Computed values

isolated H adatom on an h-BN monolayer; r²SCAN+rVV10; shortest distance to an N atom at the transition state of the lowest-barrier hop: 2.93 Å; adatom height at the transition state of the easiest hop, relative to the clean surface's outermost atom: 2.62 Å; q$_{Bader}$(TS), lowest-barrier hop: 0.00 e; unsigned Hirshfeld spin moment of the adatom in the transition state for the easiest hop: 0.90 μ_B